Computed values

According to DFT-PBEsol, Pt2Te3 (space group C2/m) has a density of states within about 0.4 eV of the Fermi level of 0.318 states/eV per atom.